Formula & Space group & System & Method & Result & experimental value \\
\hline
ScAlO3 & R32 & - & DFT-PBEsol & theoretical density 3.955 g/cm3; mean nearest-neighbor separation 1.936 Å; cell parameter a 5.046 Å; c lattice constant 27.40 Å; average distance from the Sc site to its 6 nearest neighbors 2.098 Å & ScAlO3 (perovskite, Pnma): density 4.28 g/cm³ \\
ScAuAl & F-43m & - & DFT-PBE & theoretical density 7.020 g/cm3; mean nearest-neighbor separation 2.744 Å; cell parameter a 6.337 Å; average distance from the Sc site to its 4 nearest neighbors 2.744 Å & - \\
trigonal TiZrCrN3 & P3m1, No. 156 & - & DFT-PBE & theoretical density 6.359 g/cm3; mean nearest-neighbor separation 2.141 Å; cell parameter a 3.099 Å; c lattice constant 7.317 Å; average distance from the Ti site to its 6 nearest neighbors 2.149 Å & - \\
C36 Laves phase NbCo2 & - & - & DFT-PBEsol & theoretical density 9.539 g/cm3; mean nearest-neighbor separation 2.476 Å; cell parameter a 4.701 Å; c lattice constant 15.34 Å; average distance from the Nb site to its 16 nearest neighbors 2.785 Å & a = 4.74, c = 15.46 Å (C36) \\
B2 CoGa & Pm-3m, No. 221 & biaxially strained by +3% in the (110) plane & DFT-PBE & theoretical density 8.624 g/cm3; mean nearest-neighbor separation 2.481 Å; shortest bond length from Ga to its first coordination sphere 2.481 Å; distance from gallium to the furthest atom in its first coordination sphere 2.570 Å; lattice strain Δd/d0 of the (110) planes -2.393 % & - \\
Ga2NSb & P-4m2 & - & DFT-PBE & theoretical density 5.823 g/cm3; mean nearest-neighbor separation 2.226 Å; cell parameter a 3.679 Å; c lattice constant 5.799 Å; average distance from the N site to its 4 nearest neighbors 2.080 Å & - \\
Ti3Ir3Ge2Si & P3 & - & DFT-PBEsol & theoretical density 11.11 g/cm3; mean nearest-neighbor separation 2.489 Å; cell parameter a 6.331 Å; c lattice constant 3.850 Å; average distance from the Ir site to its 8 nearest neighbors 2.619 Å & - \\
monoclinic Sb4Bi3Br3 & C2/m, No. 12 & - & DFT-PBE & theoretical density 6.412 g/cm3; mean nearest-neighbor separation 2.969 Å; cell parameter a 23.85 Å; unit cell dimension b 4.033 Å; c lattice constant 7.558 Å; β angle of the conventional unit cell 105.3 degrees & - \\